First-principles data

monoclinic (P21/c) HfO2 with Sr on 3.12% of the cation sites and Mo on 3.12% of the cation sites (stress-free, one quasi-random Hf30SrMoO64 cell) was studied in r2SCAN+rVV10 (remark: not checked against measurements), where its Hill-averaged bulk modulus equals 174 GPa and its modulus of rigidity (Hill average) equals 99 GPa.